Computed values

MgSc6Sn in P-6m2 was studied in PET-OMat-S (machine-learned potential), where its average volume per atom equals 23.4 Å³/atom. Within r2SCAN, LaPdZn2Si (010) in Imm2 (8.6 Å thick film) is found to have an average nearest-neighbour interatomic distance of 2.558 Å, a slab thickness d between the centres of the outermost atoms of 6.944 Å and a minimum nearest-neighbour distance of 2.374 Å. A neutral As-on-Zr antisite (14-fold site) in Zr6RhAs2 in P31m (27-atom host supercell, chemical potentials taken from the elemental phases) was studied in r²SCAN+D3(BJ), where its formation energy equals 0.12 eV. Within HSE06, the (010) surface of LiMnF4 in P21/c (9.3 Å film) is found to have a magnetic moment of 0.67 μB/atom. Within HSE12s, MgZr2Al in P4/mmm is found to have an electronic density of states near the Fermi level (within about 0.4 eV) of 0.660 states/eV per atom. A neutral O vacancy (next to 1 In and 2 Ta) in InTaO4 in Cmmm (24-atom cell) was studied in PBEsol, where its average outward displacement of the defect's nearest neighbors equals -0.203 Å and its maximum host-atom displacement Δr_max equals 0.911 Å. Within MACE-MPA-0 (machine-learned potential), Sc2Co3RhSn2 in Fmmm is found to have an E_form of -0.42 eV atom⁻¹. Within LDA, a substitutional Pd impurity at the Cu site (5-fold site) in LaCu2SnSb in Cmme (1-in-12 replacement) is found to have an electronic density of states near the Fermi level (within about 0.4 eV) of 0.256 states/eV per atom. Within OFR2, MgCdSc3Ag in I4/mmm is found to have an average volume per atom of 21.0 Å³/atom. The (0001) surface of Ti3AsSe3 in P63/m (7.0 Å film) was studied in PBEsol, where its surface energy per unit area equals 1.09 J/m2. Within BEEF-vdW, the (001) facet of ferberite (FeWO4) in P2/c (9.8 Å thick film) is found to have a largest local magnetic moment (spin contribution) of 3.567 Bohr magnetons. A sheet of HfSTe in P3m1 (2 layers) was studied in r²SCAN+D3(BJ), where its electron affinity equals 4.65 eV.